BaSb (space group P-6m2, #187); the RPA on formation and cohesion (on PBEsol's orbitals); RPA cohesive energy 3.37 eV atom⁻¹; RPA-calculated E<sub>form</sub> -1.14 eV atom⁻¹
TlTiWO5F (space group Ima2); r²SCAN; magnetic moment 0.00 μB per atom
Na<sub>2</sub>BaSe<sub>2</sub> (space group P-3m1, #164); r²SCAN+rVV10; V/N 29.8 A^3/atom
Sc<sub>3</sub>In<sub>3</sub>Sn<sub>4</sub> (space group Cmmm, #65); r²SCAN; calculated density 6.79 g/cm^3; signed distance to the hull of all other phases (positive above) 41 meV/atom; energy of cohesion 3.63 eV atom⁻¹; Fermi-level density of states 0.50 per eV per atom
TlHf<sub>2</sub>Te<sub>6</sub> (space group Amm2, #38); r²SCAN+rVV10; E<sub>form</sub> -0.69 eV atom⁻¹
Fe<sub>2</sub>(NH<sub>3</sub>)<sub>2</sub>S<sub>3</sub> (space group Cm, #8); r²SCAN; E<sub>form</sub> -0.41 eV atom⁻¹
CaRh2As2 (space group I4/mmm); r²SCAN; largest atom-resolved magnetic moment 0.31 Bohr magnetons; saturation magnetization 0.00 T; magnitude of the spin polarisation P at the Fermi energy 0.0 %; E(lowest non-FM order) − E(FM) -3 meV per magnetic atom
Ba<sub>3</sub>Cr<sub>2</sub>O<sub>8</sub> (space group C2, #5); r²SCAN+U+rVV10; magnetic moment 0.15 μB per atom
Ba<sub>2</sub>CrOsO<sub>6</sub> (space group P6<sub>3</sub>mc, #186); r²SCAN; magnetic moment 0.00 μB per atom
SrGe4O9 (space group P321); HSE; theoretical minimum direct band gap 5.22 eV; calculated density 4.84 g/cm^3; signed distance to the hull of all other phases (positive above) -19 meV/atom
(C4H4N2)(C2N2S)2 (space group P-1); r²SCAN+D4; calculated density 1.57 g/cm^3; signed distance to the hull of all other phases (positive above) 463 meV/atom
HfMn<sub>3</sub>RuRh<sub>3</sub> (space group R-3m, #166); r²SCAN; largest atom-resolved magnetic moment 3.82 Bohr magnetons; saturation magnetization 1.25 T; magnitude of the spin polarisation P at the Fermi energy 71 %; E(lowest non-FM order) − E(FM) 35.4 meV per magnetic atom
CaCuO<sub>2</sub>Br (space group Cmcm, #63); r²SCANh; theoretical band-gap energy 1.92 eV
AuGaCl4 (space group P-42c); r²SCAN; calculated density 3.92 g/cm^3; signed distance to the hull of all other phases (positive above) 89 meV/atom; energy of cohesion 2.80 eV atom⁻¹
NbMnGe (space group P-62m, #189); r²SCAN; modulus of rigidity (G) 90 GPa; elastic modulus 226 GPa
IrSbTe (space group Pca21), start: r²SCAN; GW (G₀W₀@r²SCAN); theoretical band-gap energy 0.91 eV